First-principles data

With HSE06, we obtain for the (F_S + C_S) complex in 2H-molybdenum(IV) sulfide (2H, expt. lattice constants, q = -1, Cs defect symmetry) a mean distance from C to 3 Mo neighbours (for the defect's C) of 1.965 Å and a mean distance from F to 2 Mo neighbours (for the defect's F) of 2.200 Å.